Simulation summary

Within PET-OMAD-S (machine-learned potential), YScIn2N4 in P4mm (-2% [001] uniaxial strain) is found to have a strain-induced change in total energy of 3.945 meV atom⁻¹ and a uniaxial stress (+ tensile, − compressive) of -5.073 GPa.
Within r2SCAN+SOC, tungsten triselenide in Pm-3m ((001) biaxial strain, ε = +2.4%) (remark: doubtful) is found to have a strain-induced change in total energy of 16.75 meV atom⁻¹.
Within GGA-PBEsol, Rb3K3TeS2Se3 in R3 (+1.5% [1-100] uniaxial strain) is found to have a strain-induced change in total energy of 0.533 meV atom⁻¹ and a uniaxial stress (+ tensile, − compressive) of 0.323 GPa.
CoNi5 in P4/mmm (-1.6% uniaxial strain along [110]) was studied in HSE03 (remark: doubtful: this method may have relaxed the cell to another structure than the given one), where its strain-induced change in total energy equals 0.959 meV atom⁻¹ and its uniaxial stress (+ tensile, − compressive) equals -1.557 GPa.
ordered In0.75Al0.25Sb0.75As0.25 in Cm (-1% [100] uniaxial strain) was studied in r²SCAN, where its strain-induced change in total energy equals 0.700 meV atom⁻¹ and its uniaxial stress (+ tensile, − compressive) equals -0.711 GPa.
ordered Mg0.75Zn0.25O in Pmmm (ε = -3% along [010], all other strain components zero) was studied in GGA-PBEsol, where its strain-induced change in total energy equals 9.158 meV atom⁻¹ and its uniaxial stress (+ tensile, − compressive) equals -10.22 GPa.
Within GGA-PBEsol, Na2LaO6I in R-3 (+1% biaxial strain in the (11-20) plane) is found to have a strain-induced change in total energy of 1.429 meV atom⁻¹ and an average in-plane normal stress (+ tensile, − compressive) of 1.625 GPa.
Heusler ScCu2In ((001) biaxial strain, ε = -1%) was studied in CHGNet 0.3.0 (machine-learned potential), where its strain-induced change in total energy equals 0.044 meV atom⁻¹ and its average in-plane normal stress (+ tensile, − compressive) equals -0.093 GPa.
KIrS2 in R3m (-1.5% [0001] uniaxial strain) was studied in SCAN, where its strain-induced change in total energy equals 1.373 meV atom⁻¹ and its uniaxial stress (+ tensile, − compressive) equals -1.421 GPa.
Within PET-MAD-S 1.6 (machine-learned potential), ordered Mg0.5Zn0.5S in P3m1 (+1% [1-100] uniaxial strain) is found to have a strain-induced change in total energy of 0.415 meV atom⁻¹ and a uniaxial stress (+ tensile, − compressive) of 0.675 GPa.
Within Stillinger-Weber (force field), ordered CdS0.5Te0.5 in P-4m2 (+1.2% [100] uniaxial strain) is found to have a strain-induced change in total energy of 0.801 meV atom⁻¹ and a uniaxial stress (+ tensile, − compressive) of 0.742 GPa.
Cs2SeI4 in I4/mmm (+3% biaxial strain in the (001) plane, other dimensions held) was studied in r²SCAN, where its strain-induced change in total energy equals 4.416 meV atom⁻¹ and its average in-plane normal stress (+ tensile, − compressive) equals 0.403 GPa.
CdZn3S4 in Amm2 (+1.6% biaxial strain in the (001) plane, other dimensions held) was studied in LDA, where its strain-induced change in total energy equals 4.692 meV atom⁻¹ and its average in-plane normal stress (+ tensile, − compressive) equals 2.545 GPa.
Within GGA-PBEsol, BiTlF6 in R-3 (+2.4% biaxial strain in the (10-10) plane, other dimensions held) is found to have a strain-induced change in total energy of 2.184 meV atom⁻¹ and an average in-plane normal stress (+ tensile, − compressive) of 0.753 GPa.
Cd3SnSe4 in I-42m (-2% [100] uniaxial strain) was studied in LDA, where its strain-induced change in total energy equals 0.502 meV atom⁻¹ and its uniaxial stress (+ tensile, − compressive) equals -0.260 GPa.
Within r²SCAN, Hf2N2S in Immm (-1.2% [010] uniaxial strain) is found to have a strain-induced change in total energy of 1.900 meV atom⁻¹ and a uniaxial stress (+ tensile, − compressive) of -3.001 GPa.
Within r²SCAN, MnAlSn in Pnma ((001) biaxial strain, ε = -1.6%) is found to have a strain-induced change in total energy of 4.518 meV atom⁻¹ and an average in-plane normal stress (+ tensile, − compressive) of -3.021 GPa.
Within r2SCAN+D3(BJ), Pt3SSe2Te3 in P3m1 (+2% [1-100] uniaxial strain) is found to have a strain-induced change in total energy of 3.199 meV atom⁻¹ and a uniaxial stress (+ tensile, − compressive) of 2.269 GPa.
Ge2Si in I-4m2 ([001], [110] shear strain component = +1.5%) was studied in PET-OMAD-S (machine-learned potential), where its strain-induced change in total energy equals 0.867 meV atom⁻¹ and its shear stress equals 0.831 GPa.
Within GGA-PBEsol, InAl6N7 in R3m (+0.5% uniaxial strain along [0001]) is found to have a strain-induced change in total energy of 0.334 meV atom⁻¹ and a uniaxial stress (+ tensile, − compressive) of 1.920 GPa.
ordered Si0.5Ge0.5 in Imm2 ((001) biaxial strain, ε = -0.8%) was studied in PET-OMat-S (machine-learned potential), where its strain-induced change in total energy equals 1.272 meV atom⁻¹ and its average in-plane normal stress (+ tensile, − compressive) equals -1.093 GPa.
chalcopyrite Ga0.5Al0.5P ((001) biaxial strain, ε = +1.5%) was studied in GGA-PBEsol, where its strain-induced change in total energy equals 3.508 meV atom⁻¹ and its average in-plane normal stress (+ tensile, − compressive) equals 1.904 GPa.
In5GaAs3PSb2 in P1 (+2.4% (010) biaxial strain, out-of-plane dimension fixed) was studied in PET-MAD-S 1.6 (machine-learned potential), where its strain-induced change in total energy equals 11.87 meV atom⁻¹ and its average in-plane normal stress (+ tensile, − compressive) equals 2.600 GPa.
FrLi3S2 in P-3m1 ((10-10) biaxial strain, ε = -1%) was studied in r2SCAN+D4+SOC, where its strain-induced change in total energy equals 0.245 meV atom⁻¹ and its average in-plane normal stress (+ tensile, − compressive) equals -0.122 GPa.
Within PET-OMat-S (machine-learned potential), RbMgBi in P4/nmm ((110) biaxial strain, ε = -0.75%) is found to have a strain-induced change in total energy of 0.470 meV atom⁻¹ and an average in-plane normal stress (+ tensile, − compressive) of -0.281 GPa.
Within PET-OMat-S (machine-learned potential), ZrPtGe in F-43m (-3% biaxial strain in the (001) plane) is found to have a strain-induced change in total energy of 22.18 meV atom⁻¹ and an average in-plane normal stress (+ tensile, − compressive) of -6.076 GPa.
Within EAM (force field), 2H-gold (-1% [11-20] uniaxial strain) is found to have a strain-induced change in total energy of 0.502 meV atom⁻¹ and a uniaxial stress (+ tensile, − compressive) of -0.940 GPa.
Within PET-MAD-S 1.6 (machine-learned potential), roquesite (copper indium sulfide) (+3% (001) biaxial strain, out-of-plane dimension fixed) is found to have a strain-induced change in total energy of 16.12 meV atom⁻¹ and an average in-plane normal stress (+ tensile, − compressive) of 3.806 GPa.
LaNiO4 in P-1 (-2% [001] uniaxial strain) was studied in PET-OMat-S (machine-learned potential), where its strain-induced change in total energy equals 1.454 meV atom⁻¹ and its uniaxial stress (+ tensile, − compressive) equals -1.806 GPa.
Within GGA-PBEsol, zinc-blende beryllium oxide ((001) biaxial strain, ε = -1.5%) is found to have a strain-induced change in total energy of 3.803 meV atom⁻¹ and an average in-plane normal stress (+ tensile, − compressive) of -5.728 GPa.
β-tellurium trioxide (+3% [0001] uniaxial strain) was studied in GGA-PBEsol, where its strain-induced change in total energy equals 6.193 meV atom⁻¹ and its uniaxial stress (+ tensile, − compressive) equals 5.830 GPa.
Within MACE-MPA-0 (machine-learned potential), Y2ZnIn in P4/mmm (+1.2% [001] uniaxial strain) is found to have a strain-induced change in total energy of 0.421 meV atom⁻¹ and a uniaxial stress (+ tensile, − compressive) of 0.445 GPa.